Computed values

According to r2SCAN+D3(BJ), VW₃Se₈ [P6̄m2] (biaxially strained by +0.8% in the (101̄0) plane) has a net magnetization of 0.1 μ_B/atom.
According to optB86b-vdW, Cr₃HfN₂ [P4mm] (remark: doubtful) has a net magnetization of 0.4 μ_B/atom.
At the DFT-PBEsol level, NiGeO₃ [R3̄] (R3̄ atomic arrangement with 62% mixed pairs) (remark: not the ground state) shows a net magnetization of 0.4 μ_B/atom.
According to DFT-PBEsol, GaCoRuTa [F4̄3m] (biaxially strained by -1% in the (111) plane) has a net magnetization of 0.2 μ_B/atom.
At the rev-vdW-DF2 level, MnTa₂S₂Se₄ [P3m1] (ferromagnetic order) shows a net magnetization of 0.3 μ_B/atom.
At the DFT (r2SCAN) level, A-Ce₂O₃ (biaxially strained by -4.5% in the (112̄0) plane) shows a net magnetization of 0.4 μ_B/atom.
At the DFT (LDA) level, ordered Ba₁.₅Sr₀.₅FeO₃ [C2] shows a net magnetization of 0.5 μ_B/atom.
At the PBEsol+SOC level, VNbO₄ [Pmc2₁] shows a net magnetization of 0.3 μ_B/atom.
At the HLE17 level, RuAgCsCl₆ [P312] shows a net magnetization of 0.2 μ_B/atom.
According to DFT (r2SCAN), Zr3Co3Zn2Hg [Amm2] (-3% biaxial strain in the (001) plane) has a net magnetization of 0.2 μ_B/atom.
At the BEEF-vdW level, UNi2B2C [I4/mmm] (+0.75% uniaxial strain along [110]) shows a net magnetization of 0.0 μ_B/atom.
At the DFT-PBEsol level, FeRh2Ag [P4/mmm] (remark: not the ground state) shows a net magnetization of 0.5 μ_B/atom.
According to DFT (r2SCAN), PdCo₂CrN [P4/mmm] (+0.8% [001] uniaxial strain) has a net magnetization of 1.3 μ_B/atom.
According to DFT (LDA), AgCo [R3̄m] (ferromagnetic order) has a net magnetization of 0.8 μ_B/atom.
According to HISS, Al₃Co₄V [P4/mmm] (remark: doubtful: the cell isn't fully relaxed) has a net magnetization of 0.7 μ_B/atom.
According to r2SCAN+rVV10, Fe2Al3 [I4/mmm] (remark: doubtful) has a net magnetization of 0.0 μ_B/atom.